r2SCAN on HSE06 geometries gives Ga-site K in gallium nitride (charge -1, spin 1/2, about Cs symmetry, nucleus: Ga with 4 N at 1.94 to 1.98 Å, 4.95 Å from the atom with the most spin) (remark: the isotropic part lacks core polarization; in a test radical the isotropic part was over 25% off the all-electron value) an isotropic hf interaction constant a of ⁶⁹Ga of -6.03 MHz and an axial hyperfine coupling constant b of ⁶⁹Ga (with A∥ = a + 2b) of 0.13 MHz.